Computed values

We ran r2SCAN+rVV10 with HSE06 band edges on a hexagonal Zn(0001)/monoclinic LuNbO4(010) stack (remark: this method failed a lab check: a barrier's change between two metals on one substrate) and found that its electron Schottky barrier is 0.56 eV and its hole Schottky barrier is 4.64 eV.
When cubic CuBr(110) on cubic BeTe(110) is calculated with r2SCAN+rVV10 (remark: not checked against measurements), the hole barrier from the film into the substrate is 0.02 eV and the electron barrier from the substrate into the film is -1.15 eV.
When Pm-3m Ni3Si(111) on P4/nmm SrHBr(001) is calculated with r2SCAN+rVV10 (remark: this method failed a lab check: work of separation), the separation work is 0.53 J/m2.
When largely disordered Be3Ta/a-HfO2, with 4.5 interfacial O atoms per nm² is calculated with r2SCAN with HSE06 band edges (remark: a learned potential made the glass; doubtful), the hole Schottky barrier is 4.37 eV.
We ran r2SCAN+rVV10 on Pm-3n Mo3Si(100) on Fm-3m ZrC(100) and found that its separation work is 3.88 J/m2, its shortest nearest-neighbour distance across the interface is 2.02 Å and its contact potential difference Φ(film) − Φ(substrate) is -0.10 eV.
When CrMn/a-Al2O3 is calculated with DFT-r2SCAN (remark: a learned potential made the glass; this method failed a lab check: effective work function on HfO₂), the eWF is 4.012 eV.
We ran r2SCAN+rVV10 on Mo0.75W0.25S2 on SnSe2 and found that its adhesion energy is 15.10 meV/Å^2, its van der Waals gap is 3.445 Å and its interface dipole barrier is 0.027 eV.
When C2/c ZrMo2O8(001) on Pm-3m SrTiO3(110) is calculated with r2SCAN+rVV10, the separation work is 1.14 J/m2, the shortest nearest-neighbour distance across the interface is 1.99 Å and the potential step due to the interface dipole is 1.21 eV.
We ran r2SCAN+rVV10 with dielectric-dependent hybrid r2SCAN band edges on cubic ZnTe(110) on cubic AlSb(110) and found that its hole barrier from the film into the substrate is -0.47 eV.
We ran r2SCAN+rVV10 on a film of cubic ThN(111) on cubic SiGe(110) and found that its shortest nearest-neighbour distance across the interface is 2.80 Å and its potential step due to the interface dipole is -1.18 eV.
We ran r2SCAN+rVV10 on Pmmn Ag3Sn(001) on P4/mbm Nb3B2(100) and found that its separation work is 2.73 J/m2, its shortest nearest-neighbour distance across the interface is 2.35 Å and its contact potential difference Φ(film) − Φ(substrate) is 0.45 eV.
We ran dielectric-dependent PBE0 on a-Ba0.8Zr0.2O1.2 in contact with 1L-WSe2 (remark: a learned potential made the glass; this method failed its lab check) and found that its calculated energy gap of the insulator is 4.205 eV.
When In0.75Al0.25As/InAs0.25P0.5625Sb0.1875 on In0.75Al0.25As(001) is calculated with HSE06 with spin–orbit coupling, the electron barrier from the first layer into the second layer is -0.051 eV, the hole barrier from the first layer into the second layer is -0.211 eV, the calculated band gap Eg of the first layer is 0.851 eV and the calculated band gap Eg of the second layer is 0.589 eV.
When the Ca2N/1L-WS2 junction is calculated with r2SCAN+rVV10 with HSE06 band edges (remark: this method failed a lab check: a barrier's change between two contacts, against spectra), the electron Schottky barrier is 0.44 eV and the hole Schottky barrier is 1.627 eV.
We ran r2SCAN with HSE06 band edges on MoSi2 on BP(001) (remark: this method failed a lab check: a barrier's change between two contacts on one III–V crystal; this method failed a lab check: a barrier's change between two nitrides or other such compounds on Si or Ge) and found that its electron Schottky barrier is 1.53 eV and its hole Schottky barrier is 0.42 eV.
We ran r2SCAN+rVV10 on a Pd(001)/CaF2(110) stack (remark: this method failed a lab check: a work of adhesion's change between two substrates) and found that its ideal work of separation (W_sep) is 0.69 J/m2, its interfacial work of adhesion (bounded above by 2γ of the metal) is 0.69 J/m2 and its Young's contact angle is 132 deg.
We ran DFT-r2SCAN on the NbGe2–4H-SiC(0001) interface and found that its interface energy E_int is 1.93 J/m2.
When a film of cubic LaTe(100) on hexagonal CdSe(11-20) is calculated with r2SCAN+rVV10 (remark: this method failed a lab check: work of separation), the separation work is 0.90 J/m2.
We ran r2SCAN with HSE06 band edges on the Hf–AlGaSb2(110) interface (remark: this method failed a lab check: a barrier's change between two contacts on one III–V crystal; this method failed a lab check: a barrier's change between two nitrides or other such compounds on Si or Ge) and found that its electron Schottky barrier is 0.35 eV and its hole Schottky barrier is 0.50 eV.
We ran r2SCAN+rVV10 with HSE06 band edges on monolayer MgPSe3 stacked on monolayer BiOBr (remark: this method failed a lab check: barrier for holes) and found that its hole barrier from the bottom layer into the top layer is -1.362 eV.
When the junction between SrHfO3 and KNbO3, (001) orientation, at the in-plane lattice constant of KNbO3 is calculated with a dielectric-dependent hybrid with spin–orbit coupling, the hole barrier from the first layer into the second layer is -0.375 eV, the calculated band gap Eg of the first layer is 6.318 eV and the calculated band gap Eg of the second layer is 2.889 eV.
We ran r2SCAN+rVV10 on a film of hexagonal Hf3Al3C5(0001) on cubic TaN(100) and found that its separation work is 2.28 J/m2, its shortest nearest-neighbour distance across the interface is 1.87 Å and its contact potential difference Φ(film) − Φ(substrate) is 0.00 eV.
When a film of monoclinic ZrSe3(001) on hexagonal ZnO(11-20) is calculated with r2SCAN+rVV10, the separation work is 0.42 J/m2, the shortest nearest-neighbour distance across the interface is 2.77 Å and the potential step due to the interface dipole is -0.79 eV.
When Im-3m Mo(100) on P41212 SiO2(001) is calculated with r2SCAN+rVV10 with HSE06 band edges (remark: this method failed a lab check: a barrier's change between two metals on one substrate), the electron Schottky barrier is 3.07 eV and the hole Schottky barrier is 4.48 eV. In experiments on Mo on SiO2 (amorphous), the Schottky barrier for electrons is 3.4 eV (film, 300 K, photoelectric threshold, metal into oxide, internal photoemission).